Computed values

According to rev-vdW-DF2, the CH3NH2/Mo(111) adsorption system has a minimum adsorbate–surface N–Mo distance of 2.28 Å, a C–H bond length in the adsorbate of 1.10 Å, a C–N bond length in the adsorbate of 1.48 Å and a N–H bond length in the adsorbate of 1.03 Å.